Simulation summary

PbZrO₄ (P2/c, No. 13), temperature: 900, bands: hse06, carriers: electrons, doping: 19
functional: derived from AMSET without the carriers' screening of phonons (r2SCAN's bands fitted to HSE06's, with spin-orbit coupling), and from the phonons' Boltzmann equation (r2SCAN)
ZT_max (n-type, T = 900 K, κ_ph scaled from 300 K): 0.1468

ordered MgTe₀.₈S₀.₂ (I4̄m2, No. 119)
functional: derived from AMSET without the carriers' screening of phonons (r2SCAN's bands fitted to HSE06's, with spin-orbit coupling), and from the phonons' Boltzmann equation (r2SCAN+rVV10)
ZT_max (n-type, T = 900 K, κ_ph scaled from 300 K): 0.104

ordered Ba₀.₇₅Sr₀.₂₅MoO₄ (P4̄, No. 81), temperature: 900, bands: hse06, carriers: electrons, doping: 19
functional: derived from AMSET without the carriers' screening of phonons (r2SCAN's bands fitted to HSE06's, with spin-orbit coupling), and from the phonons' Boltzmann equation (r2SCAN+U)
ZT_max (n-type, T = 900 K, κ_ph scaled from 300 K): 0.065

K₂GeSe₃ (P1̄, No. 2)
functional: derived from AMSET without the carriers' screening of phonons (r2SCAN's bands fitted to HSE06's, with spin-orbit coupling), and from the phonons' Boltzmann equation (r2SCAN+rVV10)
ZT_max (n-type, T = 900 K, κ_ph scaled from 300 K): 0.348

ordered In₀.₅Ga₁.₅O₃ (R3, No. 146), temperature: 900, bands: hse06, carriers: electrons, doping: 19
functional: derived from AMSET without the carriers' screening of phonons (r2SCAN's bands fitted to HSE06's, with spin-orbit coupling), and from the phonons' Boltzmann equation (r2SCAN)
ZT_max (n-type, T = 900 K, κ_ph scaled from 300 K): 0.068

HgSiN2 (Pna21)
functional: derived from AMSET without the carriers' screening of phonons (r2SCAN's bands fitted to HSE06's, with spin-orbit coupling), and from the phonons' Boltzmann equation (r2SCAN)
ZT_max (n-type, T = 900 K, κ_ph scaled from 300 K): 0.195

CdBeSe₂ (I4̄2d, No. 122)
functional: derived from AMSET without the carriers' screening of phonons (r2SCAN's bands fitted to HSE06's, with spin-orbit coupling), and from the phonons' Boltzmann equation (r2SCAN)
ZT_max (n-type, T = 900 K, κ_ph scaled from 300 K): 0.164

hexagonal YGaO₃ (P6₃cm, No. 185)
functional: derived from AMSET without the carriers' screening of phonons (r2SCAN's bands fitted to HSE06's, with spin-orbit coupling), and from the phonons' Boltzmann equation (r2SCAN)
ZT_max (n-type, T = 900 K, κ_ph scaled from 300 K): 0.0517

ordered MgTe₀.₅Se₀.₅ (R3m, No. 160)
functional: derived from AMSET without the carriers' screening of phonons (r2SCAN's bands fitted to HSE06's, with spin-orbit coupling), and from the phonons' Boltzmann equation (r2SCAN+rVV10)
ZT_max (n-type, T = 900 K, κ_ph scaled from 300 K): 0.117

ordered MgSn₀.₅Ge₀.₅N₂ (Pc, No. 7), temperature: 900, bands: hse06, carriers: electrons, doping: 19
functional: derived from AMSET without the carriers' screening of phonons (r2SCAN's bands fitted to HSE06's, with spin-orbit coupling), and from the phonons' Boltzmann equation (r2SCAN)
ZT_max (n-type, T = 900 K, κ_ph scaled from 300 K): 0.028

CaSn₄Te₅ (R3̄m, No. 166), temperature: 300
functional: derived from AMSET without the carriers' screening of phonons (r2SCAN's bands fitted to HSE06's, with spin-orbit coupling), and from the phonons' Boltzmann equation (r2SCAN+rVV10)
ZT_max (n-type, T = 900 K, κ_ph scaled from 300 K): 0.653

ordered MgTe₀.₂₅Se₀.₇₅ (Pmn2₁, No. 31), temperature: 900, bands: hse06, carriers: electrons, doping: 19
functional: derived from AMSET without the carriers' screening of phonons (r2SCAN's bands fitted to HSE06's, with spin-orbit coupling), and from the phonons' Boltzmann equation (r2SCAN+rVV10)
ZT_max (n-type, T = 900 K, κ_ph scaled from 300 K): 0.124

Mg₂Te₃O₈ (C2/c, No. 15)
functional: derived from AMSET without the carriers' screening of phonons (r2SCAN's bands fitted to HSE06's, with spin-orbit coupling), and from the phonons' Boltzmann equation (r2SCAN)
ZT_max (n-type, T = 900 K, κ_ph scaled from 300 K): 0.153

MgBe2Te3 (Cmc21), temperature: 900, bands: hse06, carriers: electrons, doping: 19
functional: derived from AMSET without the carriers' screening of phonons (r2SCAN's bands fitted to HSE06's, with spin-orbit coupling), and from the phonons' Boltzmann equation (r2SCAN+rVV10)
ZT_max (n-type, T = 900 K, κ_ph scaled from 300 K): 0.57

Cu₂InBS₄ (I4̄, No. 82)
functional: derived from AMSET without the carriers' screening of phonons (r2SCAN's bands fitted to HSE06's, with spin-orbit coupling), and from the phonons' Boltzmann equation (r2SCAN)
ZT_max (n-type, T = 900 K, κ_ph scaled from 300 K): 0.353

calcite-type GaBO3 (R-3c)
functional: derived from AMSET without the carriers' screening of phonons (r2SCAN's bands fitted to HSE06's, with spin-orbit coupling), and from the phonons' Boltzmann equation (r2SCAN)
ZT_max (n-type, T = 900 K, κ_ph scaled from 300 K): 0.0421

ordered Sn₀.₈₇₅Si₀.₁₂₅O₂ (Immm, No. 71)
functional: derived from AMSET without the carriers' screening of phonons (r2SCAN's bands fitted to HSE06's, with spin-orbit coupling), and from the phonons' Boltzmann equation (r2SCAN)
ZT_max (n-type, T = 900 K, κ_ph scaled from 300 K): 0.0398

ZnAl2GeN4 (Pmn21), temperature: 900, bands: hse06, carriers: electrons, doping: 19
functional: derived from AMSET without the carriers' screening of phonons (r2SCAN's bands fitted to HSE06's, with spin-orbit coupling), and from the phonons' Boltzmann equation (r2SCAN)
ZT_max (n-type, T = 900 K, κ_ph scaled from 300 K): 0.0168

MgSnP₂ (I4̄2d, No. 122)
functional: derived from AMSET without the carriers' screening of phonons (r2SCAN's bands fitted to HSE06's, with spin-orbit coupling), and from the phonons' Boltzmann equation (r2SCAN)
ZT_max (n-type, T = 900 K, κ_ph scaled from 300 K): 0.377

ordered In₀.₁₂₅Ga₀.₈₇₅N (Cm, No. 8)
functional: derived from AMSET without the carriers' screening of phonons (r2SCAN's bands fitted to HSE06's, with spin-orbit coupling), and from the phonons' Boltzmann equation (r2SCAN)
ZT_max (n-type, T = 900 K, κ_ph scaled from 300 K): 0.0156

NaGaW₂O₈ (P2/c, No. 13)
functional: derived from AMSET without the carriers' screening of phonons (r2SCAN's bands fitted to HSE06's, with spin-orbit coupling), and from the phonons' Boltzmann equation (r2SCAN+U)
ZT_max (n-type, T = 900 K, κ_ph scaled from 300 K): 0.054

La₃InTe₆ (Cmc2₁, No. 36)
functional: derived from AMSET without the carriers' screening of phonons (r2SCAN's bands fitted to HSE06's, with spin-orbit coupling), and from the phonons' Boltzmann equation (r2SCAN+rVV10)
ZT_max (n-type, T = 900 K, κ_ph scaled from 300 K): 0.919

CaMgS₂ (R3̄m, No. 166)
functional: derived from AMSET without the carriers' screening of phonons (r2SCAN's bands fitted to HSE06's, with spin-orbit coupling), and from the phonons' Boltzmann equation (r2SCAN+rVV10)
ZT_max (n-type, T = 900 K, κ_ph scaled from 300 K): 0.258

CuBe2AlTe4 (I-42m)
functional: derived from AMSET without the carriers' screening of phonons (r2SCAN's bands fitted to HSE06's, with spin-orbit coupling), and from the phonons' Boltzmann equation (r2SCAN+rVV10)
ZT_max (n-type, T = 900 K, κ_ph scaled from 300 K): 0.588